- lithium nickel dioxide (LiNiO2) (space group C2/m): r²SCAN volume 8.3 Å³/atom